## CaAlBr₆ (calcium aluminum bromide) (Fm3̄m)
LDA results
formation energy: -1.5 eV per atom

## MnCo₂Ni₉ intermetallic (I4/mmm), I4/mmm site ordering, fraction of unlike pairs = 67%
r²SCAN results
formation energy: -0.1 eV per atom

## NbRh intermetallic (P4/mmm)
GGA-PBEsol results
formation energy: -0.4 eV per atom

## Ni₂CoWMoSi₄ (C2), C2 site ordering, fraction of unlike pairs = 0%
SevenNet-l3i5 (machine-learned potential) results
formation energy: -0.2 eV per atom